Task: estimate the r²SCAN+rVV10 result for Tl6SnBr8(11-20) in R-3, #148.
Answer: surface energy per unit area 0.25 J m⁻²

Q: What does r²SCAN give for the (10-12) surface of TiCr2AlC2 in P63/mmc?
A: The vacuum work function is 4.05 eV.

Task: estimate the r²SCAN+U result for CoTcAs2O6 in C2/c.
Answer: B0 56 GPa

Task: estimate the r²SCAN result for CaNiSi in P4/nmm, #129.
Answer: shear modulus of elasticity 43 GPa and Young modulus 105 GPa

Task: estimate the r²SCAN+rVV10 result for Bi16Ge16IrTe47 in Cm, #8.
Answer: net magnetization 0.00 Bohr magnetons per atom

Q: What does r²SCAN+rVV10 give for a Fe interstitial in Cd7ZnTe8 in F-43m, #216 (remark: with one Cd atom pushed out of its site)?
A: The V(host + one Fe atom) − V(host) is 0.3 Å^3.

Task: estimate the r²SCAN+rVV10 result for Ba3Hg3Bi4 in I-43d, #220.
Answer: ΔHf -0.74 eV per atom

Q: What does r²SCAN+rVV10 give for RbAuS3 in C2/c, #15?
A: The shear modulus of elasticity is 6 GPa and the Young modulus is 17 GPa.

Q: What does band alignment in G0W0 (on r²SCAN's bands) give for LaY3O6(111) in Ia-3, #206?
A: The E_vac − E_VBM (G0W0, lowest-energy surface) is 7.01 eV and the G0W0 electron affinity is 1.06 eV.

Q: What does r²SCAN+rVV10 give for KGd(CO3)2 in C2/c, #15 (remark: the magnetic order is undecided)?
A: The net magnetization is 0.00 Bohr magnetons per atom.

Task: estimate the r²SCAN result for NbMo2O6 in P42/mnm, #136.
Answer: Wulff shape elongation 1.29, flatness of the crystal's equilibrium form 1, Wulff area ratio A_{hkl}/A_total for the dominant form 42 %, average surface energy of the equilibrium crystal shape 1.26 J m⁻², 5 nm particle formation energy -2.183 eV per atom and particle sphericity from the Wulff construction 0.93

Task: estimate the r²SCAN result for orthorhombic dinickel germanide(100) (remark: on (100), next to Ni).
Answer: r2SCAN NH3* dissociation barrier 1.65 eV, energy barrier for dissociating gaseous NH3 on the surface (r²SCAN) 0.53 eV and r2SCAN transition-state energy for NH3 dissociation 0.532 eV

Task: estimate the r²SCAN result for tricalcium uranate in P21/c, #14.
Answer: density 5.34 g cm⁻³, decomposition energy (negative if stable) 25 meV per atom and cohesive energy of the solid 6.27 eV per atom

Q: What does r²SCAN give for Sc4Ti3SnO14(10-11) in R-3m, #166?
A: The surface energy per unit area is 0.83 J m⁻².

Task: estimate the r²SCAN result for SrWN3 in P1, #1.
Answer: B0 114 GPa

Q: What does evGW0 from r²SCAN give for KBa4Sb3O in I4/mcm, #140?
A: The Eg^dir (evGW₀) is 2.22 eV.

Q: What does r²SCAN give for Y6Fe2In in Immm?
A: The cell volume per atom is 26.5 Å³ per atom.

Task: estimate the GGA-PBEsol result for V7Ge in Pm-3, #200.
Answer: density 6.84 g cm⁻³, decomposition energy (negative if stable) -12 meV per atom and D(EF) 0.97 per eV per atom

Q: What does r²SCAN give for Sc3MgCd4 in Im-3m, #229?
A: The density is 5.87 g cm⁻³, the decomposition energy (negative if stable) is 11 meV per atom, the cohesive energy of the solid is 2.55 eV per atom and the D(EF) is 0.55 per eV per atom.

Q: What does r²SCAN+rVV10 give for AuInSe2 in I-42d?
A: The cell volume per atom is 27.2 Å³ per atom.

Q: What does a hydrogen-like model (on r²SCAN+rVV10's band mass) give for antisite Sb on the Se sublattice in Sb2Se2S in R-3m, #166 (remark: a hydrogen-like estimate)?
A: The acceptor level above the VBM is 0.00 eV and the deepest defect energy level (above the VBM or below the CBM, whichever is closer) is 0.00 eV.

Q: What does r²SCAN give for La8TiIr24Ga15(110) in Cmm2, #35?
A: The surface energy per unit area is 1.59 J m⁻².

Q: What does r²SCAN give for Ag2HgSnTe3S in Cm, #8?
A: The B0 is 41 GPa.

Q: What does r²SCAN give for Ba8La4O11N in Pmm2, #25?
A: The cell volume per atom is 19.8 Å³ per atom.